DFT results

isolated Na⁰–I⁰ atom pair, lowest-energy state found, with respect to the isolated atoms / scalar-relativistic LDA (remark: not checked against measurements) / potential energy of interaction with the atoms 0.5 Å apart 1115.4 eV / potential energy of interaction with the atoms 0.6 Å apart 649.8 eV / potential energy of interaction with the atoms 0.7 Å apart 404.1 eV / potential energy of interaction with the atoms 0.8 Å apart 251.2 eV / potential energy of interaction with the atoms 0.9 Å apart 155.5 eV / potential energy of interaction with the atoms 1 Å apart 97.84 eV
isolated neutral Pd–Pd atom pair, lowest-energy state found, with respect to the isolated atoms / scalar-relativistic Hartree-Fock (remark: not checked against measurements) / potential energy of interaction with the atoms 0.8 Å apart 573.0 eV / potential energy of interaction with the atoms 0.9 Å apart 342.5 eV / potential energy of interaction with the atoms 1 Å apart 213.3 eV / potential energy of interaction with the atoms 1.1 Å apart 137.2 eV / potential energy of interaction with the atoms 1.2 Å apart 88.81 eV / potential energy of interaction with the atoms 1.3 Å apart 58.57 eV